Computed values

CCCC(CF)O* → CCCC(C)O* + F* on Al/Cu-terminated η2-CuAl(001) (axes b < c < a) | rev-vdW-DF2 | C-F distance in the transition state (breaking bond) 1.94 Å | magnitude of the transition state's imaginary frequency (rigid slab) 199 cm-1 | net Bader charge on the adsorbate in the transition state -3.65 e | zero-point correction to the forward barrier -0.06 eV